DFT results

Zr in FER-type silica with 0 Ge | r2SCAN-D4 | binding of CH3CN 115 kJ/mol | density 1.86 g/cm³ | largest sphere that passes 4.1 Å